According to PET-OMat-S (machine-learned potential), trigonal Sc₂KI₆ (P-31m, #162) has a Voigt–Reuss–Hill shear modulus of 5.49 GPa, a Hill-averaged Young's modulus of 13.92 GPa, a C11 of 22.19 GPa, a C12 of 7.32 GPa, a C13 of 4.61 GPa and a C33 of 15.20 GPa.
According to HSE06, trigonal GeSi₃C₃Sn (P3m1, #156) has a DOS within ~0.4 eV of E_F of 0.084 states/eV per atom.
At the HSE06 level, tetragonal PdNi₅ (P4/mmm, #123) (magnetic ordering: ferromagnetic) shows a DOS within ~0.2 eV of E_F of 0.463 states/eV per atom, a spin polarization ratio near the Fermi energy of -54.41 % and a highest spin moment of any atom of 1.054 μ_B.
At the HSE06 level, rhombohedral CuBiO₂ (R-3m, #166) shows a θ_D from the mean sound velocity of 238.1 K.
At the PBEsol level, orthorhombic Ni₈Fe₃Mn (Fmmm, #69) shows a magnetization M of 1.32 μ_B/atom.
According to r²SCAN, tetragonal PtW₈ (I4/mmm, #139) (pressure: 4 GPa) has a dilatation ΔV/V of -1.250 %.
At the PBEsol level, monoclinic silica (C2/m, #12) shows a computed E_gap of 5.59 eV. In the lab, SiO2 (phase not stated) shows a band gap of 9.0 eV (300 K).
At the LDA level, tetragonal PbAlMn (P4/nmm, #129) shows a magnetization M of 0.54 μ_B/atom.
At the r²SCAN level, Ta3Nb3W4Mo4 (Amm2) (Amm2 order with 33% unlike pairs) shows a ρ_calc of 13.86 g/cm3, an avg. NN distance r_NN of 2.727 angstrom, a length of lattice vector a of 3.203 angstrom, a length of lattice vector b of 4.589 angstrom and a lattice constant c of 31.64 angstrom.
At the PBEsol level, rhombohedral BeHgS₂ (R3m, #160) shows an incompressibility of 70 GPa.
According to AM05, monoclinic VBaAs₂O₈ (C2/m, #12) (pressure: 15 GPa) has a DOS within ~0.4 eV of E_F of 0.217 states/eV per atom, a spin polarization ratio near the Fermi energy of 95.91 % and a highest spin moment of any atom of 0.925 μ_B.
According to mBEEF, trigonal Sr₃Pb₃N₂Bi₂ (P-3m1, #164) (pressure: 4 GPa) has a computed E_gap of 0.00 eV.
According to PBEsol, monoclinic TiAgTe₂ (Cm, #8) has a DOS within ~0.4 eV of E_F of 0.605 states/eV per atom.
At the SevenNet-0 (machine-learned potential) level, hexagonal TaTi₅ (P-62m, #189) shows a ΔE_f of 0.01 eV per atom.
According to PBEsol, trigonal Ru₇PdGe₄ (P-3m1, #164) has a ΔE_f of -0.07 eV per atom.
At the HSE06 level, K2Ag2TiSe4 (C222) shows a length of lattice vector a of 6.181 angstrom, a length of lattice vector b of 13.55 angstrom, a lattice constant c of 6.151 angstrom, a ρ_calc of 4.240 g/cm3 and an avg. NN distance r_NN of 2.700 angstrom.
According to PBEsol, β-bismuth oxide (-1% (001) biaxial strain) has a CBM effective mass of 0.28 m_e.
According to r²SCAN, NiAs-type SnPt has a θ_D from the mean sound velocity of 238.6 K.
At the PBEsol level, ZrTaNb (P3m1) shows a lowest Γ-point phonon frequency excluding acoustic modes (imaginary reported as negative) of 104.8 cm⁻¹.
At the r²SCAN level, trigonal In₅Cu₃Co₂ (P3m1, #156) shows a magnetization M of 0.26 μ_B/atom.
At the r²SCAN level, tetragonal Pt₂CoSc₃ (P4/mmm, #123) (pressure: 12 GPa) shows a computed E_gap of 0.00 eV.
According to r²SCAN, tetragonal copper aluminum disulfide (P4₂/m, #84) has a directionally averaged hole effective mass (harmonic mean) of 1.154 m_e, a Voigt–Reuss–Hill shear modulus of 8.06 GPa, a Hill-averaged Young's modulus of 20.24 GPa, a C11 of 21.29 GPa and a C12 of 4.45 GPa. In experiments on CuAlS2 (I-42d), the hole mass is 1.1 m_e (single crystal, heavy holes, topmost valence band V1, from exciton translation mass 1.0-1.3, exciton reflectivity analysis).
At the PBEsol level, Pu (Fddd) (+2.4% biaxial strain in the (010) plane) (remark: without LO-TO splitting) shows a top zone-centre optical mode of 182 cm⁻¹.
At the r2SCAN+D3(BJ) level, SrPtI6 (R-3m) (remark: doubtful) shows a CBM effective mass of 0.16 m_e.